We ran DFT-HSE06 on an N atom (bonded to 3 Ga at 1.94 to 1.96 Å; 0.0 Å from the defect's centre; 1.2 Å into the Al0.25Ga0.75N from the interface at the N face (000-1) of Al0.25Ga0.75N) at an N dangling bond (backed by three Ga) (charge 0; spin moment 1 μB; 1.2 Å into the Al0.25Ga0.75N from the interface at the N face (000-1) of Al0.25Ga0.75N) in a stack of Al2O3 layer on the (0001) surface of Al0.25Ga0.75N (remark: one small model of the interface; the glass has partly ordered) and found that its ground-state intrinsic atomic orbital (IAO) charge on the nitrogen atom is -0.57 e.

When an N atom (bonded to 3 Si at 1.75 to 1.86 Å; 3.3 Å from the defect's centre; 2.8 Å into the amorphous Si3N4 from the interface at the N face (000-1) of GaN) at interstitial H (charge +1; 0.2 Å into the amorphous Si3N4 from the interface at the N face (000-1) of GaN) in a stack of Si3N4 on the polar faces of GaN is calculated with DFT-HSE06 (remark: one small model of the interface), the ground-state intrinsic atomic orbital (IAO) charge on the nitrogen atom is -1.05 e.

When an N atom (bonded to 2 Si at 1.73 to 1.76 Å and 1 Al at 1.95 Å; 0.0 Å from the defect's centre; 1.1 Å into the amorphous Si3N4 from the interface at the metal face (0001) of Al0.25Ga0.75N) at an N dangling bond (backed by two Si and one Al) (charge 0; spin moment 1 μB; 1.1 Å into the amorphous Si3N4 from the interface at the metal face (0001) of Al0.25Ga0.75N) in a stack of Si3N4/Al0.25Ga0.75N (polar faces) is calculated with DFT-HSE06 (remark: one small model of the interface; the carrier is trapped on other atoms nearby), the ground-state intrinsic atomic orbital (IAO) charge on the nitrogen atom is -1.04 e.

We ran DFT-HSE06 on an N atom (bonded to 3 Si at 1.72 to 1.77 Å; 4.2 Å from the defect's centre; 0.3 Å into the amorphous Si3N4 from the interface) at a Si vacancy (charge 0; 3.8 Å into the Si from the interface) in a stack of (001)Si/Si3N4 structure (remark: one small model of the interface; atoms move off their sites) and found that its ground-state intrinsic atomic orbital (IAO) charge on the nitrogen atom is -1.09 e.